[r²SCAN] LiPo4Te3 (space group #71): polarization contrast in reflectance at 633 nm = 12 points
[r²SCAN] BiIn2GaO5 (space group #187): polarization contrast in reflectance at 633 nm = 51 points, ⟨ε2^inter⟩ (λ = 800–2500 nm) = 1.4, mean absorption cross section per unit volume of a small sphere in water at wavelengths from 700 to 1350 nm = 11.7 μm² per μm³, mean absorption cross section per unit volume of a small sphere in water at wavelengths from 400 to 700 nm = 34.6 μm² per μm³
[r²SCAN+rVV10] MgIn4N5 (space group #82), wavelength: 633, thickness: 10: polarization contrast in reflectance at 633 nm = 0 points
[r²SCAN] Ca4DyO5 (space group I4/m): polarization contrast in reflectance at 633 nm = 27 points, ⟨ε2^inter⟩ (λ = 800–2500 nm) = 0.5, mean absorption cross section per unit volume of a small sphere in water at wavelengths from 700 to 1350 nm = 51.1 μm² per μm³, mean absorption cross section per unit volume of a small sphere in water at wavelengths from 400 to 700 nm = 3.5 μm² per μm³
[r²SCAN] NbSe4 (space group #124): polarization contrast in reflectance at 633 nm = 19 points, ⟨ε2^inter⟩ (λ = 800–2500 nm) = 4.8, mean absorption cross section per unit volume of a small sphere in water at wavelengths from 700 to 1350 nm = 6.4 μm² per μm³, mean absorption cross section per unit volume of a small sphere in water at wavelengths from 400 to 700 nm = 7.7 μm² per μm³
[r²SCAN] Li8Cu3AlSi4 (space group #215): polarization contrast in reflectance at 633 nm = 0 points, ⟨ε2^inter⟩ (λ = 800–2500 nm) = 11.8, mean absorption cross section per unit volume of a small sphere in water at wavelengths from 700 to 1350 nm = 19.3 μm² per μm³, mean absorption cross section per unit volume of a small sphere in water at wavelengths from 400 to 700 nm = 6.6 μm² per μm³
[r²SCAN] RbBa3Ca12Nb16O48 (space group Pmmm): polarization contrast in reflectance at 633 nm = 1 points, redness minus yellowness (a* − b*) = 46
[r²SCAN+rVV10] LiMgTaO3 (space group Imm2): polarization contrast in reflectance at 633 nm = 78 points
[r²SCAN] SrSc4O6 (space group #12): polarization contrast in reflectance at 633 nm = 12 points, ⟨ε2^inter⟩ (λ = 800–2500 nm) = 9.9, mean absorption cross section per unit volume of a small sphere in water at wavelengths from 700 to 1350 nm = 24.0 μm² per μm³, mean absorption cross section per unit volume of a small sphere in water at wavelengths from 400 to 700 nm = 27.3 μm² per μm³
[r²SCAN] Er2BiThO4 (space group P4/mmm): polarization contrast in reflectance at 633 nm = 36 points, redness minus yellowness (a* − b*) = 41
[r²SCAN] In8Hf2O15 (space group #15), wavelength: 633, thickness: 10: polarization contrast in reflectance at 633 nm = 1 points, mean absorption cross section per unit volume of a small sphere in water at wavelengths from 400 to 700 nm = 4.7 μm² per μm³, mean absorption cross section per unit volume of a small sphere in water at wavelengths from 700 to 1350 nm = 23.4 μm² per μm³, ⟨ε2^inter⟩ (λ = 800–2500 nm) = 2.4
[GGA-PBEsol] LuMgHf2N4 (space group #74), wavelength: 633, thickness: 10: polarization contrast in reflectance at 633 nm = 3 points, mean absorption cross section per unit volume of a small sphere in water at wavelengths from 400 to 700 nm = 4.5 μm² per μm³, mean absorption cross section per unit volume of a small sphere in water at wavelengths from 700 to 1350 nm = 30.0 μm² per μm³, ⟨ε2^inter⟩ (λ = 800–2500 nm) = 1.0